compound	space group	method	result
PdFe4Cr	#216	hybrid DFT (HSE06)	C44 65.24 GPa; maximum atom-resolved spin moment 3.866 μ_B; Poisson's ratio (Hill) 0.279; speed of sound (longitudinal, polycrystalline) 5.382 km/s; polycrystalline transverse sound velocity 2.979 km/s; elastic Debye temperature θ_D 409.6 K
Mg3Cd3Se5Te	P3m1	vdW-DF2	C44 11.66 GPa; Poisson's ratio (Hill) 0.336; speed of sound (longitudinal, polycrystalline) 3.704 km/s; polycrystalline transverse sound velocity 1.843 km/s; elastic Debye temperature θ_D 195.8 K
AlLu2CaO	#123	SevenNet-0 (machine-learned potential)	C44 35.87 GPa; Poisson's ratio (Hill) 0.288; speed of sound (longitudinal, polycrystalline) 4.479 km/s; polycrystalline transverse sound velocity 2.445 km/s; elastic Debye temperature θ_D 298.8 K
In3Ga2Al2Sb7	R3m	DFT-PBEsol	C44 22.10 GPa; Poisson's ratio (Hill) 0.281; theoretical Vickers hardness (H_v, empirical model) 3.658 GPa; speed of sound (longitudinal, polycrystalline) 3.886 km/s; polycrystalline transverse sound velocity 2.143 km/s; elastic Debye temperature θ_D 225.7 K
Pb3SnS3Se	#160	DFT (LDA)	C44 55.98 GPa; Poisson's ratio (Hill) 0.256; speed of sound (longitudinal, polycrystalline) 3.815 km/s; polycrystalline transverse sound velocity 2.184 km/s; elastic Debye temperature θ_D 247.9 K
KLiBe2As2	P-3m1	PET-MAD-S 1.6 (machine-learned potential)	C44 23.06 GPa; Poisson's ratio (Hill) 0.194; speed of sound (longitudinal, polycrystalline) 5.647 km/s; polycrystalline transverse sound velocity 3.480 km/s; elastic Debye temperature θ_D 427.9 K
VW3N4	#156	PET-OMat-S (machine-learned potential)	C44 32.42 GPa; Poisson's ratio (Hill) 0.406; speed of sound (longitudinal, polycrystalline) 5.496 km/s; polycrystalline transverse sound velocity 2.185 km/s; elastic Debye temperature θ_D 325.2 K
Cu3Ni2Zn	#191	hybrid DFT (HSE06)	C44 46.78 GPa; Poisson's ratio (Hill) 0.317; speed of sound (longitudinal, polycrystalline) 4.962 km/s; polycrystalline transverse sound velocity 2.570 km/s; elastic Debye temperature θ_D 365.0 K
AuZr4	#139	MACE-MPA-0 (machine-learned potential)	C44 57.82 GPa; Poisson's ratio (Hill) 0.368; speed of sound (longitudinal, polycrystalline) 4.225 km/s; polycrystalline transverse sound velocity 1.930 km/s; elastic Debye temperature θ_D 231.1 K
RuSrSi3	#107	PET-OMat-S (machine-learned potential)	C44 51.48 GPa; Poisson's ratio (Hill) 0.293; speed of sound (longitudinal, polycrystalline) 5.674 km/s; polycrystalline transverse sound velocity 3.069 km/s; elastic Debye temperature θ_D 386.3 K
Rh5Mg	#189	SevenNet-l3i5 (machine-learned potential)	C44 40.14 GPa; Poisson's ratio (Hill) 0.364; speed of sound (longitudinal, polycrystalline) 5.149 km/s; polycrystalline transverse sound velocity 2.383 km/s; elastic Debye temperature θ_D 328.0 K
PtLaSiN	#129	PET-OMat-S (machine-learned potential)	C44 76.08 GPa; Poisson's ratio (Hill) 0.328; speed of sound (longitudinal, polycrystalline) 4.799 km/s; polycrystalline transverse sound velocity 2.427 km/s; elastic Debye temperature θ_D 315.5 K
CdTlAsCl6	#149	MACE-MPA-0 (machine-learned potential)	C44 4.48 GPa; Poisson's ratio (Hill) 0.339; speed of sound (longitudinal, polycrystalline) 2.554 km/s; polycrystalline transverse sound velocity 1.261 km/s; elastic Debye temperature θ_D 132.7 K
HfMoWC2	R3m	SevenNet-0 (machine-learned potential)	C44 72.27 GPa; Poisson's ratio (Hill) 0.387; speed of sound (longitudinal, polycrystalline) 5.008 km/s; polycrystalline transverse sound velocity 2.147 km/s; elastic Debye temperature θ_D 308.8 K
LaGe2NbO8	#82	PET-MAD-S 1.6+D3(BJ) (machine-learned potential)	C44 20.26 GPa; Poisson's ratio (Hill) 0.383; speed of sound (longitudinal, polycrystalline) 6.325 km/s; polycrystalline transverse sound velocity 2.758 km/s; elastic Debye temperature θ_D 413.6 K
Ga3ZnZr2	#166	PET-MAD-S 1.6 (machine-learned potential)	C44 88.82 GPa; Poisson's ratio (Hill) 0.183; speed of sound (longitudinal, polycrystalline) 5.346 km/s; polycrystalline transverse sound velocity 3.331 km/s; elastic Debye temperature θ_D 427.4 K